Simulation summary

antipolar orthorhombic (Pbca) HfO2 with Y on 3.12% of the cation sites and H on 1.56% of the anion sites, stress-free, one quasi-random Hf31YO63H cell by r²SCAN+rVV10 → volume per cation site 33.02 Å^3
polar orthorhombic (Pca21) Hf0.5Zr0.5O2 with Tb on 6.25% of the cation sites and compensating vacancies on 1.56% of the O sites, stress-free boundary conditions, one quasirandom Hf15Zr15Tb2O63 simulation cell, whole-cell polarization switching that swaps polar and spacer layers by r²SCAN+rVV10 (remark: 4f levels left out) → V‡ per cation site 33.91 Å^3, computed bandgap (at the transition state) 4.06 eV
zinc blende GaN with Be on 16.7% of the cation sites and Zr on 16.7% of the cation sites, stress-free, one quasi-random Ga32Be8Zr8N48 cell by r²SCAN+rVV10 → volume per cation site 22.65 Å^3
rock-salt phase of Al0.75Sc0.25N containing 2.08 at.% Ca (cation basis) and 2.08 at.% O (anion basis), σ = 0, single SQS configuration, Al35Sc12CaN47O by r²SCAN+rVV10 → volume per cation site 18.37 Å^3